Crystal; Space group; Functional; Result
ScMgZn4; P6/mmm, No. 191; r2SCAN meta-GGA; "second-order elastic constant C11 166 GPa; second-order elastic constant C12 47.4 GPa; second-order elastic constant C13 27.5 GPa; second-order elastic constant C33 120 GPa; second-order elastic constant C44 31.0 GPa"
Cs2RbCo(CN)6; P21/c, No. 14; r2SCAN meta-GGA; "second-order elastic constant C44 5.1 GPa; second-order elastic constant C55 3.4 GPa; second-order elastic constant C66 7.2 GPa; second-order elastic constant C15 0.3 GPa; second-order elastic constant C25 -0.5 GPa; second-order elastic constant C35 2.2 GPa"
CrSbS4; C2/m, No. 12; r2SCAN+rVV10; "second-order elastic constant C44 61.2 GPa; second-order elastic constant C55 15.2 GPa; second-order elastic constant C66 8.9 GPa; second-order elastic constant C15 -1.1 GPa; second-order elastic constant C25 -1.0 GPa; second-order elastic constant C35 -23.5 GPa"
Sr4BiO7; P21, No. 4; r2SCAN meta-GGA; "second-order elastic constant C44 39.5 GPa; second-order elastic constant C55 53.2 GPa; second-order elastic constant C66 38.7 GPa; second-order elastic constant C15 -21.4 GPa; second-order elastic constant C25 -0.1 GPa; second-order elastic constant C35 -1.3 GPa"
HgC4N2H4Br2; Imma, No. 74; r2SCAN+rVV10; "second-order elastic constant C44 2.0 GPa; second-order elastic constant C55 8.1 GPa; second-order elastic constant C66 1.6 GPa"
Y8GeTe4S3; R-3m, No. 166; r2SCAN+rVV10; "second-order elastic constant C11 138 GPa; second-order elastic constant C12 37.4 GPa; second-order elastic constant C13 54.4 GPa; second-order elastic constant C33 128 GPa; second-order elastic constant C44 62.9 GPa; second-order elastic constant C14 -23.9 GPa"
Tm3Pd4Ge4; Immm; r2SCAN meta-GGA; "second-order elastic constant C44 60.8 GPa; second-order elastic constant C55 58.1 GPa; second-order elastic constant C66 74.1 GPa"
Rb2Li2GeO4; P-1, No. 2; r2SCAN meta-GGA; "second-order elastic constant C24 -3.0 GPa; second-order elastic constant C25 -0.8 GPa; second-order elastic constant C26 -0.9 GPa; second-order elastic constant C34 1.7 GPa; second-order elastic constant C35 5.4 GPa; second-order elastic constant C36 0.5 GPa"